Benchmark for γ-In2S3 (P-3m1)

Lattice constant a: calculated: PBE+D3(BJ) 3.808 Å; r2SCAN meta-GGA 3.815 Å | measured: 3.8 Å (P-3m1)
Lattice constant c: calculated: PBE+D3(BJ) 8.955 Å; r2SCAN meta-GGA 9.365 Å | measured: 9.04 Å (γ, high-temperature modification)
Density: calculated: PBE+D3(BJ) 4.812 g/cm³; optB86b-vdW 4.73 g/cm³; HSE06+D3 4.98 g/cm³; r2SCAN meta-GGA 4.58 g/cm³; r2SCAN+rVV10 4.78 g/cm³ | measured: 4.8 g/cm³ (γ, layered, stabilised with Sb)